rVV10 gives HfZrPtSe6 in P3m1 a ΔHf of -0.98 eV/atom.
rSCAN predicts that tetragonal Ge1 Ni2 Sb1 Y1 in #107 (remark: doubtful: it includes the strain energy of another functional's geometry) has a ΔHf of -0.66 eV/atom.
MACE-MPA-0 (machine-learned potential) predicts that orthorhombic Al1 B1 Ga1 Sb3 in #44 has a ΔHf of 0.12 eV/atom.
DFT-r2SCAN predicts that cubic O8 Si1 Sn6 in #216 has a ΔHf of -1.67 eV/atom.
DFT-PBEsol gives Al5As3Sb2 in R3m a ΔHf of -0.27 eV/atom.
rVV10 gives trigonal S3 Se3 W1 Zr2 in #156 a ΔHf of -1.08 eV/atom.
SevenNet-l3i5 (machine-learned potential) gives orthorhombic Al1 In2 Pd1 Pt2 Ti3 in #38 a ΔHf of -0.70 eV/atom.
MACE-MPA-0 (machine-learned potential) predicts that rhombohedral Al1 B2 Ga2 Sb5 in #160 has a ΔHf of 0.19 eV/atom.
PET-MAD-S 1.6 (machine-learned potential) gives Rh2PdGa in I4/mmm a ΔHf of -0.28 eV/atom.
DFT-HSE06 gives orthorhombic Au2 Mn1 in #71 a ΔHf of -0.34 eV/atom.
RPA@r2SCAN gives trigonal Pt1 S3 Se1 W1 in #156 a ΔHf of -0.44 eV/atom.
DFT-PBEsol predicts that cubic Ag1 F6 S1 in #225 has a ΔHf of -1.39 eV/atom.
DFT-PBEsol predicts that monoclinic Ca1 P4 in #14 has a ΔHf of -0.49 eV/atom.
PET-OMat-S (machine-learned potential) predicts that orthorhombic C1 N3 Nb2 V2 in #25 has a ΔHf of -0.90 eV/atom.
DFT-r2SCAN predicts that MoPdGeSi in Pmn21 has a ΔHf of -0.16 eV/atom.
DFT-HSE06 gives tetragonal ordered In0.5Ga0.5S in #140 (remark: doubtful: it includes the strain energy of another functional's geometry) a ΔHf of -0.65 eV/atom.